| Formula | Space group | Case | Method | Remark | Result |
|---|---|---|---|---|---|
| Ta | Im3̄m | self-supporting film (orientation (111), thickness 0.48 nm), number of atomic layers: 5, T: 300 K, transport axis: [101̄] | r2SCAN | not checked against measurements; magnetic here, unlike the bulk, perhaps spuriously; functionals differ widely on its moments | G_ball/W (ΔEF = -0.2 eV) 3.57 G₀/nm; G_ball/W (ΔEF = -0.1 eV) 3.00 G₀/nm; G_ball/W (ΔEF = +0.1 eV) 4.01 G₀/nm; G_ball/W (ΔEF = +0.2 eV) 3.74 G₀/nm |
| clean Ru(0001) surface | - | surface Ru atom (bonded to 9 Ru, and to Cl and Ta of the adsorbate; 0.1 Å above the adsorbate-free surface's top heavy atom; one of 2 alike) beside intact adsorbed TaCl5, adsorption density 0.99 nm⁻² | r²SCAN+rVV10 | - | minimum Ru–Ru bond length 2.64 Å; length of the longest ruthenium–ruthenium bond 2.77 Å; distance from surface Ru to the bonded Cl atom of the adsorbate 2.44 Å; distance from surface Ru to the bonded Ta atom of the adsorbate 2.93 Å |
| gas-phase reaction TaCl5(NHMe2) → TaCl5 + HNMe2 | - | - | ωB97M(2)//PBE0-D3(BJ) | not checked against measurements | bond dissociation enthalpy, ΔH_298 134.5 kJ/mol |
| CoCp(CO)2 adsorbed on hydroxylated monoclinic HfO2(-111), with 2.3 terminal OH and 2.3 bridging OH per nm² | - | undissociated, 0.76 molecules/nm² | r²SCAN+rVV10 | a bond of the surface opens | substrate deformation energy E_def,sub 2.68 eV; molecular deformation energy on adsorption 1.85 eV; adsorbate-surface interaction energy E_int at the adsorbed geometry -5.63 eV; non-local dispersion part of the adsorption energy -0.66 eV |
| molecular O₂ at an interstitial site in a-InGaZnO₄ generated with a cooling rate of 3 K/ps | - | relative to O₂ gas with EF at the conduction band minimum, for a void-adjacent site whose q = 0 configuration is triplet O₂ with neither O metal-bound | r2SCAN | a learned potential made the glass; not checked against measurements, and a related check on crystals missed; without dispersion; one site in one model | ΔEf (charge 0) 0.67 eV |
| gaseous GaMe2(Me-amd) | - | name: (N,N'-dimethylacetamidinato)dimethylgallium | ωB97X-D3(BJ) | - | Ga(center)–C(ligand) distance 1.972 Å; Ga(center)–N(ligand) distance 2.029 Å; angle subtended at Ga by two C atoms 125 deg; angle subtended at Ga by C and N 113 deg; angle subtended at Ga by two N atoms 65 deg |
| cyclo[C(CH₂CH₃)(SiCl₂)CHCHCHCH] adsorbed on the mixed Ru/Si-terminated (110) surface of CsCl-type RuSi | - | - | rev-vdW-DF2 | - | net atoms-in-molecules (AIM) charge of the adsorbate -0.27 e; change in work function due to adsorption of one adsorbate per 1.7 nm² -0.45 eV; highest-frequency harmonic mode of the adsorbate 3096 cm^-1 |
| clean Cu(111) surface | - | reaction HfCp2Me2 → Hf(C5H5)Me2* + C5H5* (HfCp2Me2 = bis(cyclopentadienyl)dimethylhafnium), 0.88 nm² surface unit cell | r²SCAN+rVV10 | crowded by its periodic images | q_Bader of the reacting Cu atom at the transition state 0.07 e; q_Bader of the reacting Hf atom at the transition state 2.16 e |
| clean W(110) surface | - | AlCl3 adsorbed on a full inhibitor layer of aniline (bound by aniline → C6H6N* + ½ H2; 2.0 per nm²), 1.48 nm² surface unit cell | transition-state theory on optB88-vdW//r²SCAN+rVV10 | not checked against measurements; with estimated vibrations | molecular desorption activation energy from the local Arrhenius slope at 250 °C 2.40 eV; log10 of the rate constant for non-dissociative desorption in s⁻¹ at 150 °C -11.9; log10 of the rate constant for non-dissociative desorption in s⁻¹ at 250 °C -6.4; log10 of the rate constant for non-dissociative desorption in s⁻¹ at 350 °C -2.7 |
| non-crystalline Zr₂Al₂O₇ | - | one He atom, saddle point at the diffusion bottleneck in one simulation cell, ring of 3 Al + 1 Zr + 4 O, center 1.66 Å from the nearest unperturbed host atom, closest contact d(He–O) = 1.97 Å | r²SCAN+rVV10 | a learned potential made the glass | highest harmonic vibrational wavenumber of the guest in the rigid glass 880 cm^-1; 2nd highest harmonic normal-mode frequency of the gas species with the glass network fixed 730 cm^-1 |
| a-Si:H supercell of composition H₁₂Si₁₀₈ (hydrogen atomic fraction 10%) | - | one H2O molecule, bottleneck in one glass model, ring made of 10 silicon atoms, centred 1.92 Å from the nearest unperturbed host atom, closest guest–host contact O–Si at 1.86 Å | r²SCAN+rVV10 | a learned potential made the glass; for the intact gas, which may also react with the glass; the gas is partly an ion, which semilocal DFT favours; a lower path may be missing | length of the activated jump 4.5 Å; Δr_max of the glass atoms (initial to final state of the jump) 0.3 Å; barrier height of that single hop above the higher of its two minima, at coarser numerical settings 0.59 eV; single-hop migration barrier from the deeper site (coarser settings) 2.24 eV |
| Q³ α-cristobalite SiO₂(101) surface (4.9 SiOH nm⁻²) | - | band of the bend of OH bonded to Si (mixed with the motion of the slab's own bonds; Si-O stretch of OH bonded to Si; 2 modes per cell) at the reacting site before the step O-H* + Hf(MeCp)2Me(OMe) → O-Hf(MeCp)2(OMe)* + CH4, 1.6 nm² supercell | r²SCAN+rVV10 | such values missed their lab check in r2SCAN+rVV10 | intensity-weighted harmonic frequency ΣI_iω_i/ΣI_i 982 cm^-1; ν̃_harm with H replaced by ²H 770 cm^-1 |
| the aqueous cleavage of the Si-O bond of Si(OH)3-OSi(OH)3 (a cluster model of SiO2) by HF with H3O⁺ | - | 3 further explicit waters, etchant at 1 mol/L, its parts already together, associative path | ωB97M-V/SMD//B3LYP-D4 | this method missed its lab check | gas-phase electronic contribution to ΔG‡ at 25 °C -119.2 kJ/mol; solvation part of ΔG_act (continuum model, T = 25 °C) 93.0 kJ/mol; vibrational zero-point term in the activation Gibbs energy at T = 25 °C 21.5 kJ/mol; thermal correction to ΔH‡ at 25 °C (ZPE not included) -5.1 kJ/mol; −TΔS‡ at 25 °C 67.8 kJ/mol |
| Si at the Σ5 (210)[001] symmetric tilt grain boundary in bcc Mo | - | one solute atom per 0.89 nm² | r2SCAN | only its sign was checked against measurements | Rice-Wang change in work of separation per solute atom, solute left in its as-cleaved position (negative if embrittling) -0.32 eV; change in work of separation per unit area (solute left in its as-cleaved position) -0.06 J m-2 |
| hydroxylated monoclinic ZrO₂(1̄11) surface (4.5 bridging OH/nm²) | - | surface Zr atom (bonded to 6 O; 1.8 Å below the adsorbate-free surface's top heavy atom) beside reacted HfCp(NMe2)3 (turned into C11H24HfN3 (with H from the slab, on O)), adsorption density 0.75 nm⁻² | PBEsol ΔSCF on r²SCAN+rVV10 geometries | its lab check passed, but had no case like this; other products may be lower; less sure, as electrons probably drifted into a level that the hole pulls down; less sure for a transition metal in a compound | ΔBE(Zr 3d5/2) vs. the substrate peak 0.02 eV |
| Si(111) with an on-top Cl monolayer (one per top Si) in which F replaces Cl at an areal density of 7.8 nm⁻² | - | recoil ejection of SiF from the surface, SiF group with 3 Si–Si bonds to the solid and its Si at 1.61 Å below the outermost atom, launched as a whole with 7.584 eV along the outward normal, 1.15 nm² surface cell, T = 0 K, single trajectory | r²SCAN molecular dynamics | - | peak restoring force on the SiF group 4.63 eV/Å; Δz of SiF at F_max 1.11 Å; polar angle of the SiF flight direction upon escape from the surface 1 deg; in-plane COM kinetic energy of the outgoing SiF as it escapes the surface 0.00 eV; rotational and vibrational kinetic energy of SiF on leaving the surface 0.03 eV; slab kinetic energy at the moment of SiF escape 0.70 eV |
| amorphous In-Ga-Zn oxide (In:Ga:Zn = 5:1:3) | - | Zn atom (neighbours O at 1.94, 2.00, 2.02 and 2.21 Å; H at 1.69 Å; nearest metal In at 2.91 Å; 1.69 Å from the defect) at interstitial H (charge 0; as H on metal; nearest metals Zn at 1.7 Å, In at 2.2 Å, Zn at 2.6 Å, Ga at 3.0 Å and Ga at 3.2 Å) | r2SCAN | a learned potential made the glass; the structure isn't a minimum in HSE06; this form is never the stable one in HSE06 | atomic s spin population ρs in the PAW sphere -0.010 electrons; spin-up minus spin-down p occupancy of the atom's PAW sphere 0.007 electrons; net spin of d character in the atom's projector augmented-wave sphere 0.082 electrons |
| [Ba(C₂H₄NO₂)(H₂O)₈]⁺(aq) | - | distorted tricapped trigonal prismatic, singlet, ligand bound by 1 carboxyl O; ligand, in any protonation state: glycinate | B3LYP-D4/C-PCM with no outer waters | - | Ba–O coordination distance for the bound carboxyl group 2.802 Å; shortest Ba–O(water) distance 2.807 Å; longest Ba–OH2 bond length 2.941 Å |
| gas-phase dissociation BCl2(OH)⁻ → BCl(OH)⁻ (as loosely held pieces) + Cl | - | - | ωB97M-V//ωB97X-D3(BJ) | not checked against measurements; the ion is at best metastable | ΔE_diss(0 K) 2.79 eV |
| amorphous hydrogenated silicon carbide (a-SiC:H) containing 42 at.% hydrogen (Si₄₀C₄₄H₆₀ model) | - | one He atom, bottleneck geometry for a single cell: centre to nearest atom of the empty glass 1.83 Å, shortest guest–glass separation He···H 1.92 Å | transition-state theory on r²SCAN+rVV10 | not checked against measurements; the glass is a bond-switching model; uncertain by an order of magnitude or more; a real film may be far more permeable | common logarithm of that cell's permeation coefficient in mol/(m s Pa) for a dilute gas at 25 °C -19.2; common logarithm of that cell's permeation coefficient in mol/(m s Pa) for a dilute gas at 200 °C -17.0; common logarithm of that cell's permeation coefficient in mol/(m s Pa) for a dilute gas at 400 °C -15.8 |
| zero-bias MIM junction of FE HfO₂(001) (Pca2_1) with Ag(111) on both sides | - | 8 cation layers, mismatch taken up by straining the fcc Ag, abrupt interfaces, no domain walls, P = 0 taken at cubic fluorite | PBEsol on r²SCAN+rVV10 geometries | not checked against measurements | electric field across the film thickness (negative when opposing the polarisation) -2.2 MV/cm |
| free-standing Al₂O₃(010) (θ parent phase, C2/m, thickness of 5 cation layers) | - | indices defined for lattice constants 11.8, 2.9, 5.6 Å, nothing adsorbed | PBEsol on r²SCAN+rVV10 geometries | not checked against measurements | energy of the crystal that it was cut from relative to the bulk α (corundum, R-3c) phase 94.7 meV per cation |
| gaseous 1,2,4,5-C6H2F4 | - | name: 1,2,4,5-tetrafluorobenzene | binary-encounter-Bethe (BEB) theory on Hartree-Fock orbitals with an ωB97M-V threshold | not checked against measurements | total cross section for ionization by electron impact at 70 eV 12.5 Å²; total cross section for ionization by electron impact at 100 eV 13.1 Å²; total cross section for ionization by electron impact at 200 eV 11.5 Å²; total cross section for ionization by electron impact at 500 eV 7.35 Å²; total cross section for ionization by electron impact at 1000 eV 4.62 Å² |
| gaseous FeF2(CO)2 | - | name: dicarbonyldifluoroiron | binary-encounter-Bethe (BEB) theory on Hartree-Fock orbitals with an ωB97M-V threshold | not checked against measurements; Hartree-Fock's electronic state may differ from DFT's | Maxwellian EII rate coefficient at kT_e = 2 eV 4.3e-17 m³/s; Maxwellian EII rate coefficient at kT_e = 3 eV 5e-16 m³/s; Maxwellian EII rate coefficient at kT_e = 5 eV 5e-15 m³/s; Maxwellian EII rate coefficient at kT_e = 10 eV 3.9e-14 m³/s |
| gas-phase reaction Si(CH₃)₄ + HCl → SiCl(CH₃)₃ + CH₄ | - | - | ωB97X-D3(BJ) | - | entropy change of the reaction at 298 K and 1 bar 7.2 J/(mol K); vibrational zero-point term in ΔrH 8.0 kJ/mol |
| amorphous In-Ga-Zn-O (In:Ga:Zn = 1:1:2) | - | Zn atom (bonded to 5 O; 3.86 Å from the defect) at interstitial H (charge -1; as a hydroxyl; nearest metals Zn at 2.3 Å, Zn at 2.5 Å, Zn at 2.6 Å, In at 2.9 Å and Zn at 2.9 Å) | LAK on r²SCAN geometries | such values missed their lab check; a learned potential made the glass; it may ionize in a larger cell; metals trap two of the electrons, and in HSE06 such forms are almost never as stable as charge +1; includes a lasting rearrangement of the glass | QCC C_Q for Zn-67 27.6 MHz |
| amorphous In-Ga-Zn oxide (In:Ga:Zn = 1:3:6) | - | O atom (bonded to 2 Ga; 3.89 Å from the defect) at an O vacancy (charge +2; the missing O was bonded to 1 Ga and 2 Zn; nearest metals Ga at 1.8 Å, Zn at 2.6 Å, Zn at 3.0 Å, Zn at 3.3 Å and Zn at 3.5 Å) | r2SCAN | such values missed their lab check; a learned potential made the glass; includes a lasting rearrangement of the glass | ¹⁷O quadrupole coupling constant (C_Q) -5.22 MHz; electric-field-gradient (EFG) asymmetry η 0.80 |
| aqueous cleavage of the Si-O bond of Si(CH2NH2)(OH)2-OSiH3 (a cluster model of a low-k film or a silane's monolayer) by OH⁻ | - | explicit solvation by 3 further H2O, 1 mol dm⁻³ etchant, by an associative mechanism | r²SCAN-D4/SMD//B3LYP-D4 | this method missed its lab check | Δ‡G at 25 °C (greatest increase from the reactants or any preceding local minimum) 60.9 kJ/mol; base-10 logarithm of the per-bond Eyring rate in s⁻¹ at 25 °C and an etchant concentration of 1 mol L⁻¹ 2.1 |
| missing O atom near the interface of amorphous HfO₂ with amorphous InGaZnO₄ | - | 6.4 Å deep in the a-InGaZnO₄ layer measured from interface 1, bonded to 1 Ga, 2 In and 1 Zn | TASK | one site in one model; one charge is only metastable; the defect moves or rebonds away from this site; not converged with the cell's size; a lower structure may be missing; the same calculation in HSE06 missed its lab check | defect level (+2/+1) above EV of a-InGaZnO₄ 3.67 eV |
| Ruddlesden-Popper form of Ca₃Hf₂O₇ | - | (001) film at -2% biaxial strain, space group Cmc21, the ideal Ruddlesden-Popper cell's axes a ≤ b | r²SCAN+rVV10 | this method missed its lab check; r2SCAN+rVV10 missed a lab check of how strain shifts anatase's soft mode | frequency of the a-polarised soft phonon 97 cm^-1; soft phonon frequency for polarization along b 97 cm^-1; frequency of the soft mode polarized along c 81 cm^-1; fractional soft-mode contribution to ε_ion along a 0.14; fractional soft-mode contribution to ε_ion along b 0.14; fraction of the c-axis ionic permittivity due to the soft mode 0.17 |
| the gas-phase dissociative ionization e⁻ + Co(O)H2 → Co(O)H⁺ (rearranged) + H + 2 e⁻ | - | - | PBE0-D3(BJ)//ωB97X-D3(BJ) | not checked against measurements; the double hybrid and the other functionals disagree; a species has a lower, rearranged form; the neutral has a lower form | thermodynamic threshold energy at 0 K 7.78 eV |
| amorphous porous organosilicate (SiCOH) with a 2:3 molar ratio of methyl groups to silicon (Si₂₇C₁₈O₄₅H₅₄ structural model) | - | one Ar atom, at the TS, bottleneck of one cell, d(center–nearest atom) = 2.81 Å in the unperturbed host, guest–host d_min = 2.88 Å for Ar···H | r²SCAN+rVV10 | the glass is a bond-switching model; the top is approximate, as no saddle converged | Bader charge on Ar -0.01 e; max. glass-atom displacement 0.14 Å; E_strain (glass) 0.00 eV |